Relaxed structures from a DFT study of interstitial K in B4C (Cm)

They can include metastable forms and reference structures, such as a clean host or a free molecule. Learned potentials proposed many of the starting structures, and made any amorphous part.

A periodic cell (B252C63K, net moment 1 μB), relaxed in r2SCAN:
316
Lattice="1.4589 0 13.2618 -10.6971 -8.391 -4.4211 10.6971 -8.391 4.4211" pbc="T T T"
B -8.31 -9.286 -3.085
B -8.306 -7.49 -3.087
B -5.383 -9.766 -2.141
B -5.383 -7.021 -2.139
B -4.508 -11.187 -1.621
B -8.871 -8.385 -1.638
B -4.505 -5.601 -1.613
B -6.302 -11.188 -1.513
B -6.303 -5.601 -1.514
C -5.249 -8.393 -1.313
B -2.225 -11.186 -0.835
B -6.591 -8.391 -0.839
B -2.21 -5.603 -0.843
C -3.563 -11.187 -0.329
C -7.93 -8.392 -0.341
C -3.548 -5.603 -0.335
C -2.646 -13.987 -0.009
B -0.022 -11.184 0.018
B -4.38 -8.387 0.01
C -2.649 -8.386 -0.01
C -2.641 -2.796 -0.035
B 0.918 -15.321 0.487
B 0.874 -12.628 0.522
B -3.508 -12.548 0.533
B -3.509 -9.825 0.533
B -7.877 -9.749 0.526
B 0.88 -9.739 0.514
B 0.92 -7.057 0.482
B -7.877 -7.031 0.521
B -3.506 -6.952 0.541
B -3.501 -4.239 0.517
B 0.875 -4.164 0.517
B 0.875 -1.429 0.517
B -6.368 -10.286 1.348
B -6.374 -6.488 1.346
B 2.392 -6.495 1.332
B 2.387 -4.698 1.335
B -1.998 -3.705 1.34
B -1.999 -1.889 1.34
B -0.554 -15.853 1.415
B -1.994 -14.885 1.355
B -2 -13.084 1.353
B -0.576 -12.101 1.437
B 2.374 -12.085 1.355
B -0.574 -10.267 1.435
B 2.376 -10.286 1.353
B -4.949 -9.296 1.44
B -2 -9.288 1.351
B -4.951 -7.476 1.443
B -1.995 -7.487 1.354
B -0.553 -6.522 1.413
B -0.568 -4.696 1.426
B -0.569 -0.897 1.427
B 0.959 -7.024 2.25
B 0.958 -15.35 2.253
B -3.435 -12.562 2.28
B 0.943 -12.61 2.274
B 5.317 -12.572 2.286
B -7.805 -9.764 2.274
B -3.434 -9.811 2.279
B 0.944 -9.76 2.27
B 5.319 -9.802 2.287
B -7.81 -7.01 2.271
B -3.439 -6.959 2.294
B 5.316 -6.962 2.283
B -3.453 -4.209 2.279
B 0.957 -4.179 2.26
B 5.316 -4.218 2.281
B 0.956 -1.414 2.262
B -2.557 -13.984 2.798
B 1.815 -11.185 2.791
B -2.557 -8.389 2.797
B 6.194 -8.382 2.809
B 1.826 -5.599 2.781
B -2.532 -2.797 2.76
B 0.018 -11.185 2.907
B -4.353 -8.392 2.909
B 4.396 -8.382 2.907
B 0.031 -5.607 2.892
C 1.082 -13.99 3.087
C -3.309 -11.186 3.104
C 5.445 -11.187 3.089
C -7.67 -8.388 3.095
C 1.082 -8.383 3.087
C -3.333 -5.584 3.139
C 5.45 -5.59 3.109
C 1.139 -2.797 3.071
B -0.195 -2.798 3.522
B -0.259 -13.96 3.557
B -4.652 -11.188 3.578
B 4.105 -11.186 3.579
B -9.001 -8.378 3.592
B -0.259 -8.411 3.556
B 8.489 -8.38 3.577
B -4.682 -5.552 3.626
B 4.107 -5.593 3.581
C -1.593 -13.962 4.075
C -5.992 -11.189 4.085
C 2.763 -11.186 4.078
C -1.592 -8.412 4.074
C 7.151 -8.38 4.088
C -6.03 -5.591 4.087
C 2.767 -5.591 4.078
C -1.516 -2.797 4.058
B 1.94 -13.993 4.41
C 3.667 -13.988 4.391
B -2.439 -11.187 4.422
C -0.703 -11.186 4.401
B 6.335 -11.187 4.389
B -6.804 -8.389 4.419
C -5.074 -8.402 4.395
B 1.94 -8.38 4.409
C 3.667 -8.385 4.391
C -0.692 -5.618 4.398
B 6.319 -5.596 4.431
B 1.958 -2.797 4.42
C 3.684 -2.797 4.404
B -2.435 -5.631 4.452
B -1.562 -12.616 4.947
B 2.802 -12.552 4.933
B -5.943 -9.831 4.947
B -1.562 -9.758 4.946
B 2.802 -9.82 4.932
B 7.197 -9.744 4.938
B -1.52 -7.068 4.946
B -5.933 -6.954 4.932
B 2.82 -6.952 4.941
B -1.493 -4.21 4.944
B 2.82 -4.235 4.947
B 7.193 -7.031 4.962
B 4.311 -9.292 5.75
B -0.022 -15.861 5.769
B 1.384 -14.895 5.842
B 1.359 -13.092 5.836
B 4.311 -13.081 5.75
B -0.055 -12.088 5.767
B 5.74 -12.106 5.793
B -0.055 -10.285 5.767
B 5.74 -10.267 5.792
B -4.436 -9.311 5.764
B 1.359 -9.281 5.835
B -4.409 -7.532 5.753
B 1.383 -7.478 5.841
B 4.323 -7.494 5.767
B -0.022 -6.512 5.768
B -0.031 -4.711 5.787
B 4.329 -3.697 5.769
B -0.031 -0.881 5.787
B -3.01 -12.093 5.853
B -3.01 -10.282 5.852
B -7.381 -9.294 5.855
B -7.377 -7.471 5.855
B -2.938 -6.625 5.872
B 5.748 -6.506 5.864
B 5.748 -4.687 5.861
B 1.377 -3.705 5.856
B 1.377 -1.888 5.856
B -3.011 -4.924 6.015
B -4.605 -4.473 6.371
B -1.493 -12.599 6.695
B 2.855 -12.564 6.67
B -5.871 -9.815 6.697
B -1.494 -9.775 6.694
B 2.855 -9.807 6.668
B 7.245 -9.774 6.699
B -1.423 -7.073 6.706
B -5.843 -6.973 6.669
B 2.887 -6.972 6.692
B 7.26 -7.023 6.715
B -1.479 -4.212 6.716
B 2.892 -4.22 6.696
B 3.749 -13.972 7.208
B -0.639 -11.187 7.217
B 6.163 -11.187 7.223
B -4.984 -8.397 7.213
B 3.749 -8.401 7.208
B -0.568 -5.624 7.227
B 3.764 -2.797 7.213
B 1.952 -13.982 7.315
B -2.425 -11.188 7.321
B -6.779 -8.38 7.327
B 1.951 -8.391 7.314
B 10.727 -8.378 7.314
B 6.344 -5.592 7.331
B 1.967 -2.797 7.324
C 2.823 -11.184 7.444
B -2.325 -5.681 7.388
C -5.551 -5.56 7.416
C -1.342 -13.951 7.538
C -5.737 -11.188 7.526
C -1.346 -8.423 7.536
C 3.027 -5.596 7.517
C -1.417 -2.796 7.519
C 7.366 -8.398 7.559
B 1.518 -11.185 7.967
B -2.694 -8.405 7.998
B 6.015 -8.429 8.039
B 1.695 -5.606 8.013
C 5.205 -11.188 8.515
C -4.034 -8.393 8.503
C 4.67 -8.394 8.508
C 0.359 -5.601 8.521
C 0.233 -11.188 8.556
C 1.225 -13.979 8.819
B -4.864 -11.188 8.845
C -3.132 -11.187 8.823
B 3.706 -11.185 8.751
C -7.497 -8.381 8.81
C 1.221 -8.396 8.817
C 10.005 -8.367 8.82
B -4.838 -5.585 8.847
B 3.892 -5.598 8.842
C 5.623 -5.584 8.817
B -0.511 -2.796 8.842
C 1.236 -2.797 8.811
B -0.498 -13.979 8.865
B -0.503 -8.395 8.863
B 8.26 -8.353 8.874
C -3.091 -5.623 8.852
B 4.8 -12.568 9.35
B 4.785 -9.81 9.346
B 0.384 -15.415 9.38
B -3.99 -12.622 9.371
B 0.337 -12.548 9.392
B -3.992 -9.753 9.371
B 0.331 -9.826 9.391
B 9.207 -9.774 9.365
B -3.985 -7.037 9.371
B 0.38 -6.96 9.378
B 4.766 -7.033 9.355
B 9.177 -6.915 9.368
B -3.98 -4.166 9.402
B 0.381 -4.231 9.366
B 4.753 -4.155 9.369
B 0.382 -1.362 9.366
K 7.177 -11.184 9.545
B 1.887 -14.878 10.188
B 1.841 -13.085 10.176
B -2.487 -12.089 10.199
B 3.209 -12.105 10.236
B -2.489 -10.285 10.198
B 3.201 -10.264 10.245
B 1.831 -9.289 10.174
B 1.88 -7.498 10.187
B -2.48 -6.5 10.211
B 6.288 -6.453 10.175
B -2.475 -4.703 10.21
B 6.26 -4.674 10.187
B 1.893 -3.697 10.185
B 1.893 -1.897 10.184
B -1.059 -14.896 10.296
B -1.076 -13.089 10.305
B -5.437 -10.279 10.276
B -1.081 -9.285 10.303
B -1.064 -7.478 10.293
B 7.759 -7.358 10.293
B -5.435 -6.505 10.262
B 3.319 -6.519 10.278
B 3.315 -4.693 10.278
B -1.058 -3.706 10.282
B -1.057 -1.886 10.283
B 7.681 -9.056 10.437
B 6.088 -9.508 10.81
B 0.463 -15.405 11.127
B 0.442 -12.565 11.136
B 4.592 -12.539 11.139
B 0.436 -9.808 11.135
B 4.581 -9.827 11.14
B 9.216 -9.771 11.136
B 0.457 -6.969 11.125
B 4.854 -7.015 11.095
B 9.276 -6.909 11.127
B 0.461 -4.218 11.115
B 4.825 -4.17 11.119
B 0.462 -1.375 11.115
B 1.348 -13.98 11.642
B 1.337 -8.393 11.643
B 10.128 -8.36 11.649
B 5.712 -5.589 11.636
B 1.336 -2.796 11.63
B 5.654 -11.185 11.726
B 3.918 -5.605 11.75
B -0.456 -2.796 11.745
B -0.458 -13.991 11.771
B 3.829 -11.196 11.841
B -0.464 -8.382 11.768
C 5.161 -8.43 11.845
B 8.372 -8.302 11.81
C 0.591 -5.589 11.94
C 0.576 -11.186 11.953
B 3.693 -8.567 12.108
B 3.709 -13.798 12.178
B 8.006 -5.578 12.419
B 3.618 -2.797 12.423
B 7.946 -11.189 12.471
C 2.403 -13.963 12.867
C 2.405 -8.407 12.854
C 11.056 -8.382 12.943
C 6.666 -5.591 12.924
C 2.28 -2.796 12.922
C 6.618 -11.188 13.006
C 3.2 -5.603 13.23
B 1.469 -16.769 13.255
C 3.144 -11.186 13.28
B 5.864 -8.398 13.271
C 7.611 -8.36 13.277
B 1.469 -5.607 13.254
B 6.72 -9.817 13.824
B 6.717 -6.947 13.794
B 8.225 -9.28 14.633
B 8.221 -7.483 14.635
B 5.255 -13.084 14.696
B 5.259 -9.29 14.697
B 5.264 -7.479 14.683
B 5.261 -3.706 14.697
C 11.29 -8.394 16.361

A periodic cell (B96C24K, charge +1), relaxed in HSE06 with forces of up to 0.15 eV/Å left:
121
Lattice="-4.8622 0 8.8409 -8.7521 -5.594 -0.0004 8.7521 -5.594 0.0004" pbc="T T T"
B 0.878 -9.76 0.496
B -3.466 -6.953 0.489
B 0.88 -7.035 0.492
B 5.277 -6.951 0.502
B -3.474 -4.253 0.5
B 0.89 -4.172 0.533
B 5.288 -4.249 0.486
B 0.892 -1.44 0.536
B -1.991 -9.3 1.332
B -1.992 -7.499 1.331
B -6.359 -6.491 1.34
B 2.378 -6.508 1.333
B -6.375 -4.696 1.331
B 2.394 -4.716 1.335
B -1.997 -3.705 1.338
B -1.997 -1.909 1.337
B -0.579 -10.301 1.387
B -4.931 -7.479 1.4
B 3.812 -7.474 1.362
B -0.578 -6.495 1.388
B -0.571 -4.688 1.408
B -4.94 -3.728 1.363
B 3.822 -3.723 1.4
B -0.571 -0.92 1.412
B 0.918 -9.777 2.231
B 0.919 -7.018 2.226
B -3.432 -6.965 2.256
B 5.311 -6.979 2.263
B -3.441 -4.226 2.26
B 0.956 -4.189 2.261
B 5.322 -4.237 2.254
B 0.957 -1.42 2.262
B -2.576 -8.398 2.774
B -6.943 -5.586 2.783
B 1.809 -5.615 2.781
B -4.501 -2.807 2.787
B -2.533 -2.805 2.755
B -4.352 -8.399 2.87
B -8.739 -5.598 2.877
B 0.012 -5.606 2.876
C 0.905 -8.393 2.991
C -3.327 -5.598 3.117
C 5.428 -5.604 3.116
C 1.143 -2.805 3.063
B -0.407 -8.391 3.49
B -0.194 -2.806 3.51
B -4.681 -5.57 3.589
B 4.072 -5.633 3.579
C -1.518 -2.804 4.046
C -1.679 -8.398 4.095
C -6.023 -5.6 4.079
C 2.732 -5.609 4.077
C -5.464 -2.811 4.074
B 1.803 -8.402 4.267
B -2.443 -11.167 4.44
B -6.778 -8.401 4.4
C -5.06 -8.397 4.374
C -9.461 -5.587 4.38
B -2.442 -5.629 4.438
C -0.71 -5.615 4.38
B -1.552 -9.739 4.941
B -1.553 -7.056 4.94
B -5.928 -6.961 4.919
B 2.874 -7.023 4.905
B -5.863 -4.189 4.911
B -1.496 -4.208 4.931
B 2.829 -4.245 4.916
B -1.489 -1.4 4.928
K -3.516 -2.795 5.117
B -4.41 -9.281 5.742
B -4.411 -7.516 5.741
B -0.06 -6.511 5.733
B -8.811 -4.697 5.731
B -7.365 -7.491 5.841
B 1.289 -7.519 5.792
B -8.785 -6.491 5.761
B -0.033 -4.715 5.759
B -7.463 -3.693 5.797
B 1.389 -3.715 5.842
B -2.942 -10.186 5.877
B -2.945 -6.602 5.878
B -2.982 -4.907 6.004
B -2.983 -0.689 6.01
B -4.585 -4.475 6.345
B -4.588 -1.098 6.357
B -1.419 -9.738 6.693
B -1.422 -7.055 6.692
B 2.699 -7.076 6.667
B -10.215 -6.989 6.705
B -5.846 -6.986 6.659
B -1.462 -4.211 6.707
B 2.908 -4.217 6.657
B -6.062 -4.145 6.673
B -4.969 -8.398 7.199
B -9.29 -5.579 7.209
B -0.536 -5.621 7.208
B -6.766 -8.4 7.331
B -5.06 -2.816 7.302
B -2.309 -5.674 7.383
C 3.211 -5.651 7.388
C -5.546 -5.554 7.389
B -11.06 -5.526 7.386
B -6.896 -2.806 7.361
C -1.3 -8.396 7.51
C -1.389 -2.803 7.505
B 1.814 -5.698 7.821
B -6.941 -5.51 7.822
B -2.658 -8.397 7.967
B -2.722 -2.807 8.043
C -8.267 -5.596 8.446
C 0.49 -5.607 8.447
C -4.008 -8.398 8.472
C -4.069 -2.805 8.547
C -7.497 -8.397 8.806
C -11.848 -5.581 8.83
B -4.833 -5.584 8.823
C -3.095 -5.621 8.829
B -9.215 -2.805 8.823
C -7.538 -2.804 8.829
B -0.479 -2.805 8.819
B -4.83 -0.027 8.828

A periodic cell (B96C24K, net moment 1 μB), relaxed in HSE06 with forces of up to 0.16 eV/Å left:
121
Lattice="-4.8622 0 8.8409 -8.7521 -5.594 -0.0004 8.7521 -5.594 0.0004" pbc="T T T"
C -2.666 -2.803 0.011
B 0.881 -9.764 0.496
B 0.88 -7.032 0.49
B -3.454 -6.945 0.477
B 5.28 -6.944 0.5
B -3.479 -4.251 0.51
B 5.303 -4.262 0.467
B 0.89 -4.172 0.538
B 0.898 -1.439 0.542
B -1.987 -9.304 1.326
B -1.989 -7.5 1.327
B -6.352 -6.488 1.345
B 2.379 -6.508 1.334
B -6.37 -4.696 1.336
B 2.396 -4.718 1.335
B -1.998 -1.905 1.346
B -0.575 -10.304 1.384
B -4.923 -7.478 1.392
B 3.814 -7.471 1.364
B -0.577 -6.496 1.386
B -0.573 -4.69 1.409
B -4.941 -3.725 1.368
B -2.002 -3.704 1.35
B 3.829 -3.726 1.39
B -0.569 -0.918 1.414
B 0.92 -9.776 2.233
B 0.92 -7.02 2.227
B 5.324 -4.239 2.245
B -3.43 -6.964 2.25
B 5.307 -6.976 2.265
B -3.449 -4.222 2.268
B 0.956 -4.193 2.264
B 0.96 -1.418 2.266
B -2.574 -8.399 2.767
B -6.939 -5.584 2.787
B 1.812 -5.618 2.783
B -4.512 -2.802 2.793
B -2.537 -2.802 2.761
B -4.35 -8.401 2.861
B -8.735 -5.596 2.878
B 0.013 -5.609 2.876
C 0.909 -8.392 2.994
C -3.337 -5.6 3.118
C 5.425 -5.6 3.118
C 1.14 -2.806 3.066
B -0.399 -8.39 3.498
B -0.196 -2.805 3.515
B -4.682 -5.556 3.616
B 4.074 -5.646 3.597
C -1.521 -2.803 4.049
C -1.678 -8.399 4.09
C -6.028 -5.598 4.087
C 2.731 -5.613 4.08
C -5.472 -2.807 4.078
B 1.785 -8.4 4.302
B -2.443 -11.166 4.441
C -5.059 -8.402 4.369
C -9.462 -5.587 4.38
B -2.449 -5.63 4.437
C -0.717 -5.617 4.378
B 1.974 -2.811 4.404
B -1.552 -9.74 4.939
B -1.562 -7.056 4.936
B -5.928 -6.962 4.919
B 2.859 -7.031 4.91
B -5.867 -4.18 4.92
B -1.503 -4.211 4.931
B 2.831 -4.249 4.917
B -1.492 -1.398 4.931
K -3.52 -2.789 5.118
B -4.409 -9.283 5.735
B -4.412 -7.522 5.732
B -0.072 -6.506 5.728
B -8.808 -4.7 5.73
B -7.362 -7.494 5.844
B 1.289 -7.48 5.798
B -8.786 -6.494 5.766
B -0.042 -4.715 5.761
B -7.455 -3.713 5.787
B 1.39 -3.721 5.846
B -2.941 -10.185 5.874
B -2.951 -6.605 5.872
B -2.997 -4.909 6.001
B -2.995 -0.688 6.008
B -4.587 -4.474 6.357
B -4.586 -1.114 6.386
B -1.418 -9.738 6.691
B -1.429 -7.055 6.69
B 2.668 -7.053 6.695
B -10.217 -6.987 6.705
B -5.839 -6.982 6.655
B -1.469 -4.213 6.705
B 2.915 -4.23 6.658
B -6.082 -4.148 6.701
B -4.968 -8.4 7.194
B -9.294 -5.578 7.212
B -0.555 -5.621 7.211
B -6.76 -8.401 7.326
B -5.028 -2.807 7.296
B -2.319 -5.671 7.379
C 3.236 -5.654 7.393
C -5.533 -5.557 7.379
B -11.061 -5.529 7.385
B -6.844 -2.817 7.416
C -1.295 -8.396 7.511
C -1.389 -2.803 7.501
B 1.774 -5.786 7.663
B -6.95 -5.411 7.768
B -2.653 -8.397 7.965
B -2.722 -2.808 8.039
C -8.259 -5.582 8.44
C 0.498 -5.617 8.422
C -4.004 -8.399 8.47
C -4.059 -2.806 8.564
C -7.491 -8.398 8.799
C -11.842 -5.582 8.836
B -4.837 -5.581 8.817
C -3.098 -5.62 8.83
B -9.207 -2.802 8.826
B -0.472 -2.806 8.812
B -4.828 -0.031 8.824

A periodic cell (B96C24K, charge -1), relaxed in HSE06:
121
Lattice="-4.8622 0 8.8409 -8.7521 -5.594 -0.0004 8.7521 -5.594 0.0004" pbc="T T T"
C -2.617 -8.418 0.015
B -8.719 -5.617 0.031
B 0.012 -5.583 0.018
C 1.737 -5.585 0.01
B -4.362 -2.817 0.009
C -2.623 -2.78 0.02
C -7.039 -5.626 0.058
B 0.91 -9.75 0.533
B 0.91 -7.046 0.516
B 5.242 -6.964 0.525
B 5.252 -4.237 0.514
B 0.922 -4.118 0.526
B -3.508 -6.966 0.553
B -3.486 -4.228 0.554
B 0.887 -1.469 0.568
B -0.564 -10.268 1.39
B -2.002 -9.303 1.358
B -4.962 -7.495 1.43
B -1.995 -7.504 1.359
B 3.779 -7.502 1.415
B -6.401 -6.523 1.413
B -0.561 -6.507 1.425
B 2.369 -6.485 1.371
B -6.385 -4.717 1.392
B -0.56 -4.659 1.43
B 2.36 -4.672 1.393
B -4.964 -3.718 1.433
B -1.991 -3.687 1.37
B 3.792 -3.698 1.406
B -2.008 -1.899 1.369
B -0.575 -0.935 1.415
B 5.291 -4.223 2.247
B 0.92 -9.775 2.301
B -3.439 -6.991 2.285
B 0.93 -7.021 2.286
B 5.277 -6.982 2.26
B -3.442 -4.219 2.276
B 0.884 -4.112 2.353
B 0.884 -1.456 2.362
B -2.571 -8.413 2.803
B -8.9 -5.596 2.831
B -6.945 -5.61 2.816
B 1.773 -5.581 2.816
B -2.582 -2.803 2.796
B -4.363 -8.412 2.898
B 0 -5.587 2.898
B -4.379 -2.807 2.893
C 5.267 -5.59 3.017
C -3.277 -5.606 3.092
C 1.034 -8.392 3.151
C 0.913 -2.78 3.292
B 3.962 -5.601 3.522
B -0.315 -8.446 3.637
B -4.611 -5.605 3.56
C -1.662 -8.409 4.105
C -9.874 -5.602 4.099
C -5.93 -5.614 4.109
C 2.691 -5.619 4.128
C -1.792 -2.814 4.106
B 6.129 -5.594 4.343
B -0.325 -2.631 4.266
C -5.081 -8.435 4.411
B -2.43 -5.611 4.431
C -0.709 -5.605 4.395
C -5.098 -2.804 4.41
B 1.922 -8.376 4.472
B 1.971 -2.854 4.462
B -1.556 -7.044 4.945
B -1.633 -4.146 4.941
B -1.577 -1.393 4.896
B -1.523 -9.822 4.956
B -5.882 -7.032 4.984
B 2.826 -6.957 4.973
B 2.832 -4.283 4.979
B -5.905 -4.207 4.976
K -7.938 -5.662 5.222
B -0.056 -4.733 5.737
B -4.446 -9.319 5.77
B -4.411 -7.531 5.806
B -0.049 -6.494 5.76
B -4.434 -3.712 5.802
B -4.426 -1.915 5.769
B -3.047 -0.925 5.833
B -3.094 -10.273 5.857
B 1.425 -7.396 5.904
B -2.997 -6.532 5.887
B -3.023 -4.726 5.89
B 1.456 -3.84 5.92
B -7.289 -7.737 6.047
B -7.401 -3.499 6.03
B -0.204 -2.095 6.044
B -9.001 -3.962 6.404
B -1.473 -7.014 6.691
B -10.288 -6.879 6.695
B 2.959 -4.282 6.737
B -5.861 -4.197 6.745
B -1.501 -4.205 6.67
B -5.8 -1.362 6.724
B -1.778 -9.778 6.761
B -5.826 -7.025 6.757
B -0.6 -5.592 7.211
B -4.925 -2.788 7.248
B -4.92 -8.433 7.261
B -6.673 -8.487 7.427
C -1.161 -8.412 7.43
B -2.402 -5.6 7.366
B -9.469 -5.427 7.362
C -1.142 -2.777 7.36
B -6.704 -2.74 7.412
B -11.194 -5.624 7.457
C -5.763 -5.608 7.545
C 3.087 -5.623 7.557
B -2.624 -8.541 7.692
B -2.567 -2.528 7.713
B 1.723 -5.606 7.993
B -7.102 -5.605 8.065
C -3.881 -8.403 8.477
C 0.366 -5.6 8.488
C -3.859 -2.767 8.457
C -8.446 -5.605 8.565
B -9.21 -8.388 8.813

A periodic cell (B96C24K, charge -2, net moment 1 μB), relaxed in HSE06 with forces of up to 0.15 eV/Å left:
121
Lattice="-4.8622 0 8.8409 -8.7521 -5.594 -0.0004 8.7521 -5.594 0.0004" pbc="T T T"
B 0.044 -11.144 0.012
B -0.021 -5.612 0.024
B 5.222 -7.011 0.427
B 0.908 -9.715 0.53
B -3.494 -6.956 0.498
B 0.883 -7.033 0.516
B 5.185 -4.262 0.484
B -3.422 -4.176 0.528
B 0.902 -4.19 0.526
B 0.947 -1.368 0.537
K -1.136 -2.734 0.747
B -1.986 -9.275 1.277
B -1.983 -7.514 1.296
B 2.383 -6.475 1.304
B -6.356 -4.672 1.316
B 2.376 -4.685 1.346
B -4.922 -7.471 1.436
B 3.765 -7.447 1.37
B -6.327 -6.464 1.361
B -5.026 -3.679 1.356
B 3.796 -3.68 1.437
B -0.468 -10.155 1.465
B -0.515 -6.591 1.452
B 6.619 -6.283 1.59
B -0.602 -4.891 1.593
B -0.464 -0.664 1.6
B -2.214 -4.42 1.922
B -3.392 -6.998 2.238
B 5.32 -4.208 2.215
B -3.474 -1.524 2.236
B 1.037 -9.712 2.284
B -7.746 -6.965 2.307
B 1.015 -7.033 2.268
B 0.951 -4.201 2.295
B -3.77 -4.235 2.354
B -2.528 -8.417 2.747
B -6.83 -5.553 2.815
B 1.888 -5.608 2.793
B -4.332 -8.401 2.907
C 5.69 -5.63 2.903
B -2.663 -2.984 2.883
B 0.111 -5.659 2.957
C -3.095 -5.635 2.977
B -8.592 -5.508 2.976
B -4.389 -2.801 3.008
C 1.153 -8.367 3.1
C 1.06 -2.79 3.098
B 4.23 -5.944 3.164
B -4.521 -5.361 3.361
B -0.211 -8.388 3.533
B -0.287 -2.803 3.599
C -1.565 -8.401 4.031
C 2.973 -5.642 3.983
C -5.823 -5.592 4.06
C -1.632 -2.803 4.094
C -5.056 -8.408 4.397
C -9.407 -5.578 4.404
B -2.404 -5.603 4.379
C -0.667 -5.619 4.405
B -6.769 -2.783 4.423
B 1.973 -2.823 4.41
B -2.389 -0.018 4.353
C -5.094 -2.773 4.451
B -1.544 -9.762 4.902
B -1.551 -7.033 4.906
B -5.895 -6.948 4.919
B 2.842 -6.93 4.95
B 2.891 -4.293 4.901
B -5.908 -4.246 4.94
B -1.538 -4.178 4.928
B -1.547 -1.44 4.933
B -8.799 -4.697 5.748
B -0.038 -4.717 5.745
B -3.005 -10.303 5.783
B -4.434 -9.327 5.779
B -7.356 -7.495 5.818
B -4.429 -7.514 5.759
B 1.38 -7.458 5.8
B -8.79 -6.498 5.753
B -3.016 -6.496 5.802
B -0.054 -6.502 5.756
B -3.013 -4.684 5.808
B -7.37 -3.717 5.787
B -4.44 -3.687 5.784
B 1.401 -3.75 5.818
B -4.448 -1.881 5.797
B -3.005 -0.908 5.812
B -1.512 -9.774 6.634
B -1.518 -7.011 6.637
B -5.872 -6.973 6.686
B 2.844 -4.293 6.738
B -5.886 -4.213 6.7
B -1.491 -4.182 6.657
B -1.483 -1.413 6.667
B 2.839 -6.944 6.751
B -5.022 -8.416 7.205
B -9.372 -5.584 7.193
B -0.625 -5.594 7.179
B -6.962 -2.794 7.219
B -4.987 -2.787 7.204
B -6.795 -8.416 7.287
B -11.162 -5.586 7.282
B -2.427 -5.594 7.274
C -1.537 -8.393 7.388
C -1.322 -2.797 7.478
C -5.785 -5.598 7.552
C 2.874 -5.621 7.682
B -2.836 -8.378 7.904
B -2.653 -2.797 7.953
B -7.122 -5.52 8.089
C -4.104 -8.377 8.518
C -8.482 -5.591 8.499
C 0.165 -5.582 8.488
C -7.933 -2.79 8.476
C -3.972 -2.783 8.499
B -0.688 -8.404 8.726
B 1.634 -5.768 8.668
C -7.498 -8.399 8.781
C -11.871 -5.558 8.799
C -3.154 -5.592 8.793
B -0.473 -2.797 8.821

A periodic cell (B96C24K, charge -3), relaxed in HSE06 with forces of up to 0.25 eV/Å left:
121
Lattice="-4.8622 0 8.8409 -8.7521 -5.594 -0.0004 8.7521 -5.594 0.0004" pbc="T T T"
B 0.05 -11.148 0.009
B -0.011 -5.604 0.031
B 5.217 -7.011 0.408
B 0.915 -9.719 0.529
B 0.887 -7.029 0.52
B -3.508 -6.948 0.505
B 5.19 -4.259 0.483
B -3.414 -4.18 0.508
B 0.908 -4.189 0.536
B 0.952 -1.371 0.539
K -1.138 -2.733 0.696
B -1.982 -9.282 1.272
B -1.983 -7.515 1.291
B 2.389 -6.47 1.304
B -6.34 -4.673 1.311
B -5.013 -3.666 1.307
B -4.921 -7.484 1.447
B 3.774 -7.428 1.379
B -6.317 -6.467 1.365
B 2.382 -4.684 1.352
B 3.8 -3.685 1.441
B -0.461 -10.164 1.46
B -0.505 -6.588 1.46
B 6.626 -6.292 1.581
B -0.58 -4.887 1.618
B -0.457 -0.676 1.595
B -2.209 -4.422 1.877
B -3.386 -7.017 2.243
B 5.326 -4.22 2.213
B -3.468 -1.535 2.221
B -7.737 -6.966 2.308
B 1.024 -7.033 2.272
B 0.964 -4.202 2.305
B -7.705 -4.124 2.279
B -3.806 -4.266 2.387
B -2.521 -8.427 2.739
B -6.816 -5.553 2.819
B 1.899 -5.609 2.799
B -2.652 -2.99 2.825
B -4.328 -8.41 2.912
C 5.699 -5.641 2.89
C -3.108 -5.685 2.993
B 0.125 -5.659 2.965
B -8.585 -5.511 2.969
B -4.393 -2.845 3.002
C 1.159 -8.372 3.097
B 4.223 -5.992 3.107
C 1.067 -2.787 3.107
B -4.51 -5.313 3.401
B -0.206 -8.39 3.533
B -0.288 -2.806 3.586
C -1.56 -8.404 4.027
C 2.993 -5.645 3.975
C -5.828 -5.595 4.079
C -1.637 -2.815 4.069
B -2.393 -0.022 4.339
B -6.774 -8.411 4.421
C -5.055 -8.401 4.408
C -9.407 -5.579 4.395
B -2.401 -5.615 4.371
C -0.663 -5.617 4.406
B -6.763 -2.789 4.42
C -5.089 -2.783 4.452
B -1.543 -9.769 4.895
B -1.55 -7.034 4.903
B -5.905 -6.937 4.941
B 2.851 -6.931 4.938
B 2.901 -4.293 4.9
B -1.542 -4.181 4.918
B -1.55 -1.448 4.916
B -5.919 -4.256 4.958
B -8.792 -6.502 5.746
B -8.8 -4.701 5.746
B -0.038 -4.715 5.74
B -3.01 -10.306 5.774
B -4.434 -9.316 5.782
B -7.361 -7.493 5.829
B -4.44 -7.495 5.779
B 1.384 -7.449 5.783
B -3.016 -6.49 5.804
B -0.053 -6.499 5.751
B -3.013 -4.685 5.804
B 1.404 -3.751 5.82
B -7.374 -3.714 5.787
B -4.448 -3.694 5.79
B -4.448 -1.886 5.791
B -3.009 -0.913 5.799
B -1.516 -9.78 6.624
B -1.517 -7.007 6.629
B -5.903 -6.943 6.729
B 2.84 -6.941 6.741
B 2.847 -4.287 6.739
B -5.902 -4.21 6.725
B -1.492 -4.182 6.651
B -1.488 -1.417 6.652
B -5.028 -8.403 7.214
B -9.377 -5.594 7.182
B -0.622 -5.59 7.173
B -6.982 -2.776 7.2
B -4.983 -2.784 7.2
B -6.799 -8.411 7.293
B -11.166 -5.591 7.268
B -2.423 -5.592 7.272
C -1.553 -8.39 7.362
C -1.32 -2.797 7.475
C -5.85 -5.568 7.622
C 2.879 -5.619 7.677
B -2.842 -8.375 7.896
B -2.649 -2.8 7.952
B -7.137 -5.37 8.371
C -7.956 -2.772 8.441
C -4.102 -8.376 8.525
C -8.544 -5.603 8.495
C 0.171 -5.574 8.479
C -3.966 -2.783 8.5
B -0.719 -8.405 8.71
B 1.637 -5.769 8.662
B -9.224 -8.39 8.822
C -7.499 -8.399 8.783
C -11.867 -5.561 8.794
C -3.149 -5.592 8.795
